DFT results

Q: What does r2SCAN+rVV10 give for the etch step (*Si)2SiBr2 + Br(g) → (*Si)SiBr3 + *Si• (Br• breaking the Si-Si back bond; once the site has reacted with 1 HBr) on Si(111), with one H on each top Si atom (1.15 nm² cell) (remark: this method missed its lab check on barriers; its electronic state is in doubt; semilocal DFT tends to lower or remove radicals' barriers; the path was followed in a higher electronic state; the saddle covers only a later part of the step)?
A: The reaction barrier with respect to the path's starting point is 0.00 eV and the effective barrier, defined as the largest rise from any state to a later state is 0.00 eV.

Task: estimate the ωB97M-V//r2SCAN+rVV10 result for the reaction C5H9O2* + H* → tBuCOOH at a full inhibitor layer of pivalic acid (bound by tBuCOOH + OH* → C5H9O2* + H2O; 0.7 per nm²) on methyl-functionalized amorphous SiO2 (model of SiOCH) with 2.8 Si-CH3/nm² and 1.4 OH/nm² (1.45 nm² of surface per supercell) (remark: r2SCAN+rVV10 missed its lab check on layers' densities and losses; a lower path may exist; one patch of a glass that a learned potential made; the products lie above the transition state; the saddle may be that of another motion; the slab may have a lower form).
Answer: activation energy (E_act) 0.91 eV

Q: What does ωB97M-V//r2SCAN+rVV10 give for the etch step (*Si)2GeF2 + HF(g) + H2O(g) → (*Si)GeF3 + *SiH + H2O(g) (HF breaking the Ge-Si back bond, with H2O as the proton's relay; once the site has reacted with 1 HF) on (100)-(2×1) Si0.5Ge0.5 with one H on each dimer atom (initial bond lengths at one Ge site: Ge–F 1.74 and 1.76 Å, Ge–Si 2.39 and 2.39 Å, cell area 1.22 nm²) (remark: r2SCAN+rVV10 missed its lab check on barriers; a lower path may exist; one random arrangement of the alloy)?
A: The reaction barrier with respect to the adsorbed reactant is 2.22 eV, the ETS − E_separated reactants is 1.26 eV and the barrier for the reverse step, starting from the adsorbed products is 1.70 eV.

Task: estimate the r2SCAN+rVV10 result for the etch step (*N)2(*NH)SiF + HCl(g) → (*N)2SiClF···*NH2 (HCl adding across the Si-N back bond (to *NH)) on β-Si3N4(0001) with 6.0 OH and 6.0 NH per nm² (1.50 nm² cell) (remark: this method missed its lab check on barriers; the surface is metastable, as it has a lower form).
Answer: reaction barrier measured from the adsorbed initial state 1.05 eV, energy of the transition state with respect to the infinitely separated reactants 0.79 eV, reverse activation energy from an intermediate 0.28 eV and overall Ea (max. rise from any state to a later state) 1.05 eV

Q: What does r2SCAN+rVV10 give for the reaction O-H* + TiCl4 → O-TiCl3* + HCl on amorphous HfO2 with 6.7 OH per nm² (1.19 nm² cell) (remark: this method missed its lab check on barriers; includes a surface proton's move; one patch of a glass that a learned potential made; the adsorbed molecule has a nearly broken bond)?
A: The energy barrier with respect to the adsorbed state is 0.89 eV.